Computed values

Q: What does r2SCAN+SOC give for Nb3AlN (Cmcm)?
A: The average DOS within approximately ±0.2 eV of the Fermi level is 0.529 states/eV per atom.